ordered Ta0.5Nb0.5Al3 [C2/m, monoclinic], [001] axis strained uniaxially by +1.6% by CHGNet 0.3.0 (machine-learned potential) => volume 16.0 Å³/atom
CuAlO2 [I-42d] by vdW-DF-cx (remark: doubtful) => density of states within about 0.2 eV of the Fermi level 0.073 states/eV per atom